Simulation summary

According to r²SCAN, Ag1 Ga1 Hg2 S4 [I-42m] has a 11 component of the elastic stiffness tensor in Voigt notation of 77.5 GPa, a 12 component of the elastic stiffness tensor in Voigt notation of 56.7 GPa, a 13 component of the elastic stiffness tensor in Voigt notation of 55.8 GPa, a 33 component of the elastic stiffness tensor in Voigt notation of 72.4 GPa, a 44 component of the elastic stiffness tensor in Voigt notation of 23.0 GPa and a 66 component of the elastic stiffness tensor in Voigt notation of 26.5 GPa.

At the r²SCAN level, Ni1 Y3 [Pnma] shows a 44 component of the elastic stiffness tensor in Voigt notation of 11.3 GPa, a 55 component of the elastic stiffness tensor in Voigt notation of 26.4 GPa and a 66 component of the elastic stiffness tensor in Voigt notation of 24.4 GPa.